Simulation summary

Task: estimate the PET-OMAD-S (machine-learned potential) result for Ag6AsPS8 in Pm (remark: without LO-TO splitting).
Answer: highest optical phonon frequency at Γ 498 cm⁻¹

Task: estimate the optB86b-vdW result for TiFeNi₂ in I4/mmm (in the unit cell of TiFePt₂) (remark: doubtful).
Answer: magnetization M 0.61 μB/atom

Task: estimate the DFT (LDA) result for CoNi₇ in P6̄m2.
Answer: magnetization M 0.74 μB/atom

Task: estimate the PBEsol+D3(BJ) result for Au₂CdSnS₄ in I4̄2m (remark: without LO-TO splitting).
Answer: highest optical phonon frequency at Γ 328 cm⁻¹